Calculated properties

NiCuBi2 (P-3m1) by MS2 => density of states within about 0.2 eV of the Fermi level 0.404 states/eV per atom, mean Fermi velocity 7.293 10⁵ m/s
CoRhTaZn (I-4m2), at p = 20 GPa by BEEF-vdW => density of states within about 0.2 eV of the Fermi level 0.357 states/eV per atom, mean Fermi velocity 5.313 10⁵ m/s
B2 AlRu, ε_biax = +0.75% in the (110) plane by r2SCAN+SOC => density of states within about 0.2 eV of the Fermi level 0.759 states/eV per atom, mean Fermi velocity 5.683 10⁵ m/s
PdPt2Zn3Zr3 (P-62m) by WC => density of states within about 0.2 eV of the Fermi level 0.651 states/eV per atom
Ga2PtRhTi2 (P-6m2) by LDA => density of states within about 0.2 eV of the Fermi level 0.541 states/eV per atom
YMn2Ga2C (P4/mmm) by WC => density of states within about 0.2 eV of the Fermi level 0.609 states/eV per atom, spin polarisation near the Fermi level -16.44 %, largest spin moment on one atom 1.162 μB
AlTaZn (P4/nmm), lattice parameters set to TaAuAl values by BLYP => density of states within about 0.2 eV of the Fermi level 0.485 states/eV per atom
C4Ta2WZr (Cmmm), lattice parameters set to Ta2WTiC4 values by LAK => density of states within about 0.2 eV of the Fermi level 0.266 states/eV per atom